Simulation summary

formula; space group; method; opposite-spin valence band edge below the VBM [eV]; fully spin-polarised energy range at the bottom of the conduction band [eV]
PbMn5Cl12; C2/m, monoclinic; r²SCAN+U+rVV10; 0.12; 0.28
TlVPS5; C2/m, monoclinic; r2SCAN meta-GGA; 0.72; 0.72
Fe5O8; C2/m, monoclinic; r²SCAN+U; 0.32; 1.06
AgB2O4; I-42d, tetragonal; r2SCAN meta-GGA; 0.24; 0.02